DFT results

Q: What does HSE06 with spin–orbit coupling give for In0.5Al0.5P/AlAs on AlAs(001)?
A: The conduction band lineup (AlAs measured from In0.5Al0.5P) is 0.0137 eV, the valence band lineup (In0.5Al0.5P measured from AlAs) is -0.216 eV, the theoretical energy gap of In0.5Al0.5P is 2.19 eV and the theoretical energy gap of AlAs is 1.99 eV.

Q: What does r2SCAN+rVV10 give for R-3m B13C2(0001) on P-6m2 NbN(10-10), fit 2?
A: The ideal work of separation (W_sep) is 3.09 J/m², the shortest interatomic distance across the interface is 1.43 angstrom and the work function of B13C2 minus that of NbN is -0.319 eV.

Task: estimate the r2SCAN+rVV10 result for cubic TiW(110) [bcc (110)] deposited on tetragonal CdZnTe2(100) [zincblende (110)].
Answer: shortest interatomic distance across the interface 2.58 angstrom and potential step due to the interface dipole 0.728 eV

Task: estimate the r2SCAN+rVV10 result for cubic Ag(111) deposited on rhombohedral TeO3(0001) (remark: this method failed a lab check: work of separation).
Answer: ideal work of separation (W_sep) 2.31 J/m²